DFT results

a-HfO₂ slab with 6.7 surface OH per nm², reaction [C2H3O2]* + Hf(MeCp)2Me2 → Me* + [C2H3O2]Hf(MeCp)2Me* (Hf(MeCp)2Me2 = dimethylbis(methylcyclopentadienyl)hafnium) at a full inhibitor layer of acetic acid (bound by AcOH + OH* → C2H3O2* + H2O; 6.7 per nm²), surface cell area 1.19 nm², p = 10 Pa
functional: transition-state theory on r2SCAN+rVV10
remark: not checked against measurements; from a constrained structure, not a true saddle; one patch of a glass that a learned potential made; other bonds change too; with estimated vibrations
common logarithm of the rate coefficient for the reverse process (per second) at 250 °C: 9.6

clean (110) surface of tungsten, reaction WCl5 → WCl4* + Cl* at a full inhibitor layer of butanethiol (bound by BuSH → C4H9* + S* + ½ H2; 2.7 per nm²), surface cell area 1.48 nm², p = 10 Pa
functional: transition-state theory on r2SCAN+rVV10
remark: not checked against measurements; from a constrained structure, not a true saddle; the inhibitors move aside, over an unknown barrier; the rate leaves out the wait in a deeper state, so may be far too fast; the top may be a constrained point on the way into the layer; with estimated vibrations
common logarithm of the rate coefficient for the reverse process (per second) at 400 °C: 2.7

clean (0001) surface of ruthenium, reaction Hf(NMe2)4 → C8H23HfN4* + H* (by C-H scission; Hf(NMe2)4 = tetrakis(dimethylamido)hafnium) at a full inhibitor layer of iodoethane (bound by EtI → C2H4* + I* + ½ H2; 2.5 per nm²), less one molecule per cell,, surface cell area 1.57 nm², p = 10 Pa
functional: transition-state theory on rev-vdW-DF2//r2SCAN+rVV10
remark: not checked against measurements; no path to this product was searched; the inhibitors move aside, over an unknown barrier; with estimated vibrations
common logarithm of the rate coefficient for the reverse process (per second) at 250 °C: 7.6

clean (111) surface of copper, reaction HfCp(NMe2)3 → C11H22HfN3* + H* (by C-H scission; HfCp(NMe2)3 = (cyclopentadienyl)tris(dimethylamido)hafnium) at a full inhibitor layer of 2,2,6,6-tetramethyl-3,5-heptanedione (enol) (bound by Hthd → C11H19O2* + ½ H2; 1.3 per nm²), surface cell area 1.48 nm², p = 10 Pa
functional: transition-state theory on optB88-vdW//r2SCAN+rVV10
remark: not checked against measurements; a product has no bond to the surface, and might desorb; the inhibitors move aside, over an unknown barrier; with estimated vibrations
common logarithm of the rate coefficient for the reverse process (per second) at 250 °C: 12.3

clean (110) surface of molybdenum, reaction MoCp2H2 → MoH(C5H5)2* + H* (MoCp2H2 = bis(cyclopentadienyl)dihydridomolybdenum), surface cell area 1.12 nm², p = 10 Pa
functional: transition-state theory on rev-vdW-DF2//r2SCAN+rVV10
remark: this method missed its lab check on sticking probabilities; a lower path may exist; the product isn't quite the equation's; the saddle may be that of another motion
common logarithm of the rate coefficient for the reverse process (per second) at 250 °C: 3.0

amorphous Al2O3 with 7.2 OH per nm², reaction O-H* + Ru(cymene)(chd) → O-Ru(cymene)(chd·H)* (Ru(cymene)(chd) = (1,3-cyclohexadiene)(p-cymene)ruthenium), 1.11 nm² cell, gas at 10 Pa
functional: transition-state theory on optB88-vdW//r2SCAN+rVV10
remark: r2SCAN+rVV10 missed its lab check on sticking probabilities; a lower path may exist; crowded by its periodic images; one patch of a glass that a learned potential made; the saddle may be that of another motion; the slab has a lower form
common logarithm of the rate coefficient for the reverse process (per second) at 250 °C: 10.4

TiN(100) (clean surface), reaction [C4H9S]* + Zr(NMe2)4 → NMe2* + [C4H9S]Zr(NMe2)3 (Zr(NMe2)4 = tetrakis(dimethylamido)zirconium) at a full inhibitor layer of butanethiol (bound by BuSH → C4H9S* + ½ H2; 5.6 per nm²), less one molecule per cell,, surface cell area 1.78 nm², p = 10 Pa
functional: transition-state theory on optB88-vdW//r2SCAN+rVV10
remark: not checked against measurements; a higher saddle may lie on the way; from a constrained structure, not a true saddle; other bonds change too; the reference layer relaxed to a lower form; with estimated vibrations
common logarithm of the rate coefficient for the reverse process (per second) at 250 °C: -0.4

a-SiO₂ slab with 4.1 surface OH per nm², reaction SiMe(NMe2)3 → SiC7H21N3(H)* (in which the surface's O-H bond parts, with what it took from the surface in brackets; SiMe(NMe2)3 = tris(dimethylamino)(methyl)silane), surface cell area 1.45 nm², p = 10 Pa
functional: transition-state theory on ωB97M-V//r2SCAN+rVV10
remark: r2SCAN+rVV10 missed its lab check on sticking probabilities; one patch of a glass that a learned potential made; the reference surface relaxed to a lower form; the slab has a lower form
common logarithm of the rate coefficient for the reverse process (per second) at 250 °C: 9.4

native oxide of molybdenum, modeled as amorphous MoO₃ with 4.1 OH per nm², reaction O-H* + Ru(tmm)(CO)3 → O-Ru(CO)3(tmm·H)* (Ru(tmm)(CO)3 = tricarbonyl(trimethylenemethane)ruthenium), surface cell area 1.46 nm², p = 10 Pa
functional: transition-state theory on ωB97M-V//r2SCAN+rVV10
remark: r2SCAN+rVV10 missed its lab check on sticking probabilities; one patch of a glass that a learned potential made
common logarithm of the rate coefficient for the reverse process (per second) at 250 °C: -0.9